Al2InSb3 in Imm2, #44 by PBE0 → calculated band gap 2.13 eV